LAK with a full core hole on r2SCAN geometries gives an O atom (of a hydroxyl; neighbours In at 2.12 Å (which has 5 O), Zn at 2.17 Å (5 O), In at 2.37 Å (6 O); H at 0.973 Å; 0.97 Å from the defect) at interstitial H (charge +1; as a hydroxyl; nearest metals Ga at 2.6 Å, Zn at 2.7 Å, In at 2.7 Å, In at 3.0 Å and In at 3.0 Å) in a-InGaZnO₄ model prepared by cooling at 270 K/ps (broadening of 1 eV, energy axis shifted so the ZnO peak matches experiment) (remark: not checked against measurements; a learned potential made the glass; includes a lasting rearrangement of the glass) a peak cross-section of the O K-edge absorption (1st of 3 peaks) of 1.37 Mb, a peak cross-section of the O K-edge absorption (2nd of 3 peaks) of 0.51 Mb and a peak cross-section of the O K-edge absorption (3rd of 3 peaks) of 0.54 Mb.

r2SCAN with a full core hole gives an O atom (neighbours Ga at 1.81 Å (which has 4 O), In at 2.15 Å (6 O), In at 2.15 Å (6 O)) in amorphous indium-gallium oxide (1:5 In:Ga) (defect-free, melt-quenched sample 5, broadened by 1 eV, energy scale aligned to the experimental peak of ZnO) (remark: not checked against measurements; a learned potential made the glass) a peak cross-section of the O K-edge absorption (1st of 3 peaks) of 1.26 Mb, a peak cross-section of the O K-edge absorption (2nd of 3 peaks) of 0.79 Mb and a peak cross-section of the O K-edge absorption (3rd of 3 peaks) of 0.86 Mb.

LAK with a full core hole on r2SCAN geometries gives an O atom (neighbours Ga at 1.89 Å (which has 5 O), Ga at 2.01 Å (6 O), In at 2.22 Å (5 O)) in amorphous In-Ga-Zn-O (In:Ga:Zn = 1:4:1) (defect-free, melt-quenched sample 2, broadened by 1 eV, energy scale aligned to the experimental peak of ZnO) (remark: not checked against measurements; a learned potential made the glass) a peak cross-section of the O K-edge absorption (1st of 3 peaks) of 1.00 Mb, a peak cross-section of the O K-edge absorption (2nd of 3 peaks) of 0.79 Mb and a peak cross-section of the O K-edge absorption (3rd of 3 peaks) of 0.73 Mb.

LAK with a full core hole on r2SCAN geometries gives an O atom (neighbours Ga at 1.88 Å (which has 5 O), Ga at 1.91 Å (5 O), In at 2.20 Å (6 O), In at 2.46 Å (6 O)) in amorphous indium-gallium oxide (2:1 In:Ga) (defect-free, melt-quenched sample 7, broadened by 1 eV, energy scale aligned to the experimental peak of ZnO) (remark: not checked against measurements; a learned potential made the glass) a peak cross-section of the O K-edge absorption (1st of 3 peaks) of 1.21 Mb, a peak cross-section of the O K-edge absorption (2nd of 3 peaks) of 0.69 Mb and a peak cross-section of the O K-edge absorption (3rd of 3 peaks) of 0.62 Mb.

r2SCAN with a full core hole gives an O atom (neighbours Ga at 1.81 Å (which has 4 O), Zn at 1.96 Å (4 O), In at 2.02 Å (5 O)) in amorphous In-Ga-Zn oxide (In:Ga:Zn = 1:1:2) (defect-free, quenched sample 8, 1 eV broadening, energy scale calibrated to ZnO's measured peak) (remark: not checked against measurements; a learned potential made the glass) a peak cross-section of the O K-edge absorption (1st of 2 peaks) of 0.61 Mb and a peak cross-section of the O K-edge absorption (2nd of 2 peaks) of 1.10 Mb.

r2SCAN with half a core hole predicts that an O atom (neighbours In at 2.05 Å (which has 4 O), In at 2.11 Å (6 O), In at 2.28 Å (6 O)) in amorphous In-Ga-Zn oxide (In:Ga:Zn = 3:2:1) (defect-free, quenched sample 5, 1 eV broadening, energy scale calibrated to ZnO's measured peak) (remark: not checked against measurements; a learned potential made the glass) has a peak cross-section of the O K-edge absorption (1st of 2 peaks) of 1.41 Mb and a peak cross-section of the O K-edge absorption (2nd of 2 peaks) of 0.81 Mb.

LAK with a full core hole on r2SCAN geometries predicts that an O atom (neighbours Ga at 1.83 Å (which has 4 O), Zn at 1.92 Å (4 O), In at 2.09 Å (6 O)) in amorphous In-Ga-Zn-O (In:Ga:Zn = 2:3:1) (defect-free, melt-quenched sample 7, broadened by 1 eV, energy scale aligned to the experimental peak of ZnO) (remark: not checked against measurements; a learned potential made the glass) has a peak cross-section of the O K-edge absorption (1st of 2 peaks) of 0.91 Mb and a peak cross-section of the O K-edge absorption (2nd of 2 peaks) of 0.94 Mb.

r2SCAN with a full core hole gives an O atom (of a hydroxyl; neighbours Ga at 1.94 Å (which has 4 O), Zn at 2.11 Å (4 O), Zn at 2.14 Å (4 O); H at 0.974 Å; 0.97 Å from the defect) at interstitial H (charge +1; as a hydroxyl; nearest metals Ga at 2.4 Å, Zn at 2.5 Å, Zn at 2.6 Å, Ga at 2.8 Å and Ga at 3.1 Å) in amorphous gallium-zinc oxide (2:1 Ga:Zn) (broadening of 1 eV, energy axis shifted so the ZnO peak matches experiment) (remark: not checked against measurements; a learned potential made the glass) a peak cross-section of the O K-edge absorption (the only peak) of 1.76 Mb.

LAK with a full core hole on r2SCAN geometries predicts that an O atom (neighbours Zn at 1.83 Å (which has 4 O), Zn at 1.90 Å (4 O), Zn at 1.90 Å (4 O); 3.15 Å from the defect) at an O vacancy (charge 0; the missing O was bonded to 4 Zn; nearest metals Zn at 1.4 Å, Zn at 1.9 Å, Zn at 1.9 Å, Ga at 3.3 Å and Zn at 3.5 Å) in amorphous gallium-zinc oxide (1:5 Ga:Zn) (broadening of 1 eV, energy axis shifted so the ZnO peak matches experiment) (remark: not checked against measurements; a learned potential made the glass) has a peak cross-section of the O K-edge absorption (1st of 3 peaks) of 0.72 Mb, a peak cross-section of the O K-edge absorption (2nd of 3 peaks) of 0.95 Mb and a peak cross-section of the O K-edge absorption (3rd of 3 peaks) of 0.42 Mb.

r2SCAN with a full core hole predicts that an O atom (neighbours Ga at 1.92 Å (which has 4 O), Zn at 2.00 Å (4 O), Zn at 2.01 Å (4 O), Zn at 2.15 Å (4 O); 3.04 Å from the defect) at an O vacancy (charge 0; the missing O was bonded to 2 Ga and 1 Zn; nearest metals Ga at 1.7 Å, Zn at 1.9 Å, Ga at 2.9 Å, Ga at 3.0 Å and Ga at 3.6 Å) in amorphous Ga-Zn oxide (Ga:Zn = 1:1) (1 eV broadening, energy scale calibrated to ZnO's measured peak) (remark: not checked against measurements; a learned potential made the glass; includes a lasting rearrangement of the glass) has a peak cross-section of the O K-edge absorption (1st of 3 peaks) of 1.22 Mb, a peak cross-section of the O K-edge absorption (2nd of 3 peaks) of 1.15 Mb and a peak cross-section of the O K-edge absorption (3rd of 3 peaks) of 0.45 Mb.

r2SCAN with a full core hole gives an O atom (neighbours Ga at 1.87 Å (which has 4 O), In at 2.06 Å (7 O), In at 2.18 Å (6 O); 3.84 Å from the defect) at an O vacancy (charge 0; the missing O was bonded to 1 In and 2 Ga; nearest metals Ga at 1.5 Å, In at 1.5 Å, Ga at 2.5 Å, Ga at 3.3 Å and In at 3.4 Å) in amorphous indium-gallium oxide (1:2 In:Ga) (broadening of 1 eV, energy axis shifted so the ZnO peak matches experiment) (remark: not checked against measurements; a learned potential made the glass) a peak cross-section of the O K-edge absorption (1st of 2 peaks) of 1.18 Mb and a peak cross-section of the O K-edge absorption (2nd of 2 peaks) of 0.87 Mb.